First-principles data

HSE06 run on cubic perovskite BTO (remark: doubtful: it includes the strain energy of another functional's geometry) finished: energy relative to the Amm2 structure = 9.68 meV/atom
vdW-DF3-opt2 run on HgSnSeTe [R3m] (remark: doubtful: it includes the strain energy of another functional's geometry) finished: energy relative to the Amm2 structure = -87.50 meV/atom
r2SCAN run on KLaHf₂O₆ [Amm2], relaxed from the Cm phase finished: energy relative to the Amm2 structure = 0.00 meV/atom